Simulation summary

According to GGA-PBEsol, SrCaTe4 (space group P4/nbm) has a cell volume per atom of 31.7 Å3/atom.
At the B3LYP level, the neutral tellurium vacancy in MnTe2S6 (space group C2/m) (supercell size: 27 atoms) (remark: doubtful: the moment doesn't fit the electron count, so bands are partly filled on this k-mesh) shows a calculated largest Eg near the Fermi energy of 0.230 eV, a calculated gap between the highest occupied and lowest unoccupied levels of 0.000 eV, a cell spin magnetic moment of 8.5 μ_B and a largest single-site spin moment (m_max) of 3.386 μ_B.
At the HSE level, a (110) slab of TlLiSe2 (space group I-42d) (8.4 Å thick layer) shows a calculated band gap of 2.13 eV.
In the lab, MnTiO3 (pyrophanite, R-3) shows a density of 4.54 g/cm³. At the r²SCAN level, MnTiO3 (space group Pnma) (remark: not the ground state) shows a length of lattice vector a of 5.338 angstrom, a b-axis length of 7.490 angstrom, a c of 5.148 angstrom, a ρ of 4.866 g cm⁻³, a mean nearest-neighbour (NN) spacing of 1.993 angstrom and a shortest interatomic contact of 1.959 angstrom.
According to r²SCAN+SOC, a neutral Ta interstitial in TaNb4VC3 (space group P3m1) (36-atom cell, from the pure elements) (remark: doubtful: it includes the strain energy of another functional's geometry) has an E_form of 7.63 eV.
At the r²SCAN level, a (010) slab of Hf4CN (space group Cmmm) (7.5 Å thick layer) shows a surface energy per unit area of 2.35 J m⁻².
At the LDA+U level, a nitrogen substitutional on oxygen (site 2 of 2) in CuAsO4 (space group C2/c) (doped with 3.12% nitrogen) shows a cell spin magnetic moment of 1 μ_B and a largest single-site spin moment (m_max) of 0.836 μ_B.
According to EAM (force field), Co6NiTi (space group Fm-3m) has a transverse wave speed cT in a polycrystalline solid of 2.728 km s⁻¹ and a Debye temperature ΘD from the average sound velocity of 399.3 K.
According to r²SCAN, the (100) surface of CsGaP (space group Immm) (7.7 Å film) has a surface energy per unit area of 0.68 J m⁻².
According to HSE, the (100) surface of Al3AsSb2 (space group I-4m2) (10.6 Å film) has a calculated direct band gap of 1.553 eV.
According to GGA-PBEsol, a (001) slab of Mo5Ta2 (space group I4/mmm) (11.1 Å thick layer) has a mean density of states in a window of roughly ±0.2 eV centred on EF of 1.386 states/eV per atom.
At the HSE level, a (11-20) slab of CuSrGe (space group P-6m2) (6.2 Å thick layer) (remark: doubtful) shows a work function Φ of 3.00 eV.
At the HSE level, the (10-11) surface of Ti2V2W3 (space group R-3m) (7.5 Å film) shows a net magnetization of 0.68 μB/atom.
At the MACE-MPA-0 (machine-learned potential) level, a tantalum substitutional on niobium in Fe9Nb2La (space group C2/m) (1 out of 6) shows an energy of substitution of -0.18 eV.
According to PET-OMat-S (machine-learned potential), a molybdenum substitutional on titanium in ordered Hf0.5Ti0.5Mn2 (space group F-43m) (1 out of 4) has an energy of substitution of 0.94 eV.
According to HISS, a gallium substitutional on iridium in A15 IrNb3 (1 out of 8) has a mean density of states in a window of roughly ±0.4 eV centred on EF of 0.484 states/eV per atom.
According to HISS, Ta12V (space group R-3m) has a mean density of states in a window of roughly ±0.4 eV centred on EF of 0.572 states/eV per atom.
At the PBEsol+DMFT level, MoVC (space group Pca2_1) shows a largest long-lived d-shell local moment in the paramagnetic state of 0.111 μ_B and a max. instantaneous d moment of 1.775 μ_B.
According to GGA-PBEsol, a neutral Mn vacancy in ZrMnZn4 (space group F-43m) (24-atom cell) has a mean density of states in a window of roughly ±0.4 eV centred on EF of 0.482 states/eV per atom, a spin polarization near the Fermi level of -44.35 % and a largest single-site spin moment (m_max) of 1.885 μ_B.
According to r²SCAN+D3(BJ), tin at a substitutional site in gray arsenic (1 out of 54) (remark: doubtful) has an energy of substitution of -0.20 eV.
At the GGA-PBEsol level, a neutral scandium-on-indium antisite in InAu3Sc2 (space group P-3m1) (supercell size: 36 atoms) shows a mean density of states in a window of roughly ±0.4 eV centred on EF of 0.540 states/eV per atom.
At the r²SCAN level, the (100) surface of AgCd2AlSe4 (space group I-42m) (9.0 Å film) shows an E_vac − E_CBM of 4.65 eV.
According to WC, the (110) surface of Ba2SrCa (space group P4mm) (6.8 Å film) has a surface energy per unit area of 0.57 J m⁻².
According to r²SCAN, Sn5Si3C4Ge4 (space group Cm) has a mean density of states in a window of roughly ±0.4 eV centred on EF of 0.062 states/eV per atom and an energy relative to the composition-weighted average of Si2CGe and Sn2CGe in their Pmc21 forms of -32.94 meV atom⁻¹.
At the vdW-DF-C09 level, Bi2PtNi (space group P-3m1) shows a lowest ω_opt(Γ) (< 0 if imaginary) of 83.48 cm-1.
At the r²SCAN+rVV10 level, Ga substituting for Al (site 1 of 5) in Sr2AuAl7 (space group P4mm) (1 in 28) shows a mean density of states in a window of roughly ±0.4 eV centred on EF of 0.275 states/eV per atom.
According to r²SCAN+D3(BJ), a sheet of VSiTe (space group P4/nmm) (number of layers: 2) has a work function Φ of 4.55 eV.
According to GGA-PBEsol, InZn2Ba4 (space group R-3m) has a bulk modulus K of 17 GPa.
Experiment gives AgCl (Fm-3m) a formation enthalpy of -126 kJ/mol (298 K). At the rev-vdW-DF2 level, AgCl (space group R3m) (remark: doubtful: it includes the strain energy of another functional's geometry) shows an E_f of -0.53 eV atom⁻¹.
At the DD-r²SCANH level, a molybdenum substitutional on gallium in wurtzite gallium arsenide (1 out of 18) (remark: doubtful: the run may have ended in a false, metastable or unconverged electronic or spin state) shows a calculated gap between the highest occupied and lowest unoccupied levels of 0.000 eV.
According to HSE, CaZn11 (space group I41/amd) has a mean density of states in a window of roughly ±0.4 eV centred on EF of 0.174 states/eV per atom.
According to r²SCAN+D3(BJ), a (11-20) slab of CuLi3Cl4 (space group R3m) (9.5 Å thick layer) has a calculated direct band gap of 2.872 eV.